DFT results

rhombohedral IrSe8Ti3 (R-3m, #166), recoil-free γ-ray resonance absorption by iridium-193
functional: r2SCAN+rVV10
quadrupole splitting ΔE_Q of Ir: -2.31 mm/s
EFG tensor eigenvalue V_zz for Ir: -15.0 ×10²¹ V/m²
EFG asymmetry (Ir): 0.00

Ba6AuZn2N (P21/c)
functional: DFT (r2SCAN)
magnitude of e²qQ/h at the Zn site: 3.37 MHz
Zn NQR frequency ν_NQR (highest line): 0.941 MHz
EFG tensor eigenvalue V_zz for N: -0.60 ×10²¹ V/m²
EFG asymmetry (N): 0.65
magnitude of e²qQ/h at the N site: 0.298 MHz
N NQR frequency ν_NQR (highest line): 0.272 MHz